DFT results

compound, symmetry, case, theory, remark, result
Mo3Ge4Si2, C2/m, "As at the Ge position (next to 3 Ge, 5 Mo and 2 Si), 1/12 substitution", r2SCAN+SOC, -, density of states within about 0.4 eV of the Fermi level 0.186 states/eV per atom
Mg5Y, R32, -, HSE06, -, density of states within about 0.4 eV of the Fermi level 0.497 states/eV per atom
AgCu3, Imma, "(001) slab, 14.7 Å thick film", HSE06, doubtful: it includes the strain energy of another functional's geometry, surface energy 0.92 J/m²
Rh6SnSb, Fm-3m, "As at the Sn position, 1/4 substitution", r2SCAN, -, substitution energy 0.25 eV